{"formula": "Ba2CaZnO4", "sg": "Cmmm", "xc": "WC", "remark": "doubtful: it includes the strain energy of another functional's geometry", "energy of mixing from Ca3ZnO4 and Ba3ZnO4 in the Cmmm structure [meV/atom]": 102.8}